DFT results

compound & symmetry & method & result \\
\hline
cubic Co4S8Zn & F-43m, no. 216 & r²SCAN & unscreened free-electron (Drude) plasma energy 2.02 eV; lowest bulk plasmon energy 21.57 eV; solar-weighted absorptance of an optically thick sample 60 %; daylight transmittance of a 10 nm film 35 %; average interband contribution to Im(ε) in the 800–2500 nm range 13 \\
cubic Cs2PaSe6U & Fm-3m, no. 225 & r2SCAN+rVV10 & net magnetization 0.00 μB per atom \\
orthorhombic Al3SnY4 & Pmm2, no. 25 & r²SCAN & number of electrons in occupied 4d states per Y atom 2.0; normalized first moment of the occupied Y 4d projected density of states about EF -1.47 eV; number of electrons in occupied 3p states per Al atom 2.4; normalized first moment of the occupied Al 3p projected density of states about EF -1.80 eV; number of electrons in occupied 5s states per Sn atom 1.3; normalized first moment of the occupied Sn 5s projected density of states about EF -7.79 eV \\
C10H20O4 & P-1 & r2SCAN with spin–orbit coupling & valence-band spin splitting Δv 0.00 meV; spin-splitting coefficient αVB 0.00 eV Å; SOC-induced conduction-band spin splitting 0.00 meV; conduction band spin splitting parameter αc 0.00 eV Å \\
tetragonal As4Ca2Ni3Pt & P-4m2, no. 115 & r²SCAN & ωp 3.78 eV; RMS Fermi velocity 4.32 ×10⁵ m/s; product of electrical resistivity ρ and carrier mean free path λ 16.6 ×10⁻¹⁶ Ω m²; minimum plasma frequency 3.47 eV; largest principal plasma frequency 3.92 eV; ρλ product along the best axis 15.1 ×10⁻¹⁶ Ω m² \\
PtGe & C2/m & r²SCAN & second-order elastic constant C44 54.0 GPa; second-order elastic constant C55 36.9 GPa; second-order elastic constant C66 37.5 GPa; second-order elastic constant C15 -1.8 GPa; second-order elastic constant C25 -1.5 GPa; second-order elastic constant C35 0.3 GPa \\
tetragonal Au4La2MgZn3 & P-4m2, no. 115 & r²SCAN & La 5d PDOS at EF (states/eV/La atom) 1.34; La 4f PDOS at EF (states/eV/La atom) 0.15; Au 5d PDOS at EF (states/eV/Au atom) 0.073; Zn 3d PDOS at EF (states/eV/Zn atom) 0.009 \\
monoclinic As2InLiO7 & C2, no. 5 & r2SCAN with spin–orbit coupling & valence-band spin splitting Δv 0.00 meV; SOC-induced conduction-band spin splitting 0.00 meV \\